Calculated properties

Formula & Symmetry & Theory & Result & measured \\
\hline
UCo6Ge6 & P6/mmm & r2SCAN & mean Bader charge (U) 1.39 e; mean Bader charge (Co) -0.16 e; mean Bader charge (Ge) -0.07 e & - \\
Ca2Au3P & Pmm2 & r2SCAN & field gradient Vzz (P) -7.38 ×10²¹ V/m²; field gradient's asymmetry (P) 0.24 & - \\
Al2GeO4(OH)2 & C2/c & r2SCAN & bulk modulus 129 GPa & - \\
K2BaCr2O8 & R-3m & r²SCAN shifted to the HSE06 gap & refractive index at long wavelengths 1.94; electronic permittivity 3.76; refractive index at 589 nm 2.00; birefringence at long wavelengths 0.013; birefringence at 589 nm 0.016; Abbe number 21 & - \\
Ti4InGeC2 & P-6m2 & r2SCAN & resistivity times mean free path along worst axis 30.9 ×10⁻¹⁶ Ω m² & - \\
Rb3LiCd2F9 & P-3m1 & r2SCAN & plasma frequency 0.92 eV; rms Fermi velocity 1.68 ×10⁵ m/s; resistivity times mean free path 103 ×10⁻¹⁶ Ω m²; lowest plasma frequency 0.57 eV; highest plasma frequency 1.05 eV; resistivity times mean free path along best axis 79.9 ×10⁻¹⁶ Ω m² & - \\
La2CuSbS5 & Ima2 & r2SCAN & bulk modulus 65 GPa & - \\
ScCrPd4Ga2 & P4/mmm & r2SCAN & shear modulus 44.2 GPa; Young's modulus 121 GPa; Poisson ratio 0.36; density 9.08 g/cm³; hydrostatic bulk modulus 147 GPa; universal anisotropy index 2.8 & - \\
yttrium oxytungstate & P42/mnm & r2SCAN & shear modulus 72.6 GPa; Young's modulus 191 GPa; Poisson ratio 0.32; density 6.24 g/cm³; hydrostatic bulk modulus 174 GPa; universal anisotropy index 1.8 & Y2WO6 (P21/m): density = 6630 kg/m³ \\
TaMnSi & Pnma & r2SCAN & states at the Fermi level per eV per atom of its element (Ta 5d) 0.29; states at the Fermi level per eV per atom of its element (Mn 3d) 0.36; states at the Fermi level per eV per atom of its element (Si 3p) 0.048 & - \\
manganese bromide & P-3m1 & r²SCAN+U+rVV10 & gap slope with pressure -78.0 meV/GPa; computed gap slope with log volume 1.53 eV; computed least direct gap slope with log volume 1.30 eV; log moment slope with log volume 0.02; hydrostatic bulk modulus 19.7 GPa & bulk modulus = 18.7 GPa \\
Mg4PdZn3 & P4/mmm & r2SCAN & unscreened plasma energy of free electrons 7.26 eV; least unscreened plasma energy over polarisations 6.66 eV; lowest plasmon 12.34 eV; plasmonic quality −ε1/ε2 at 633 nm 1.9; sunlight absorbed by an opaque piece 16 %; daylight through a 10 nm film 23 % & - \\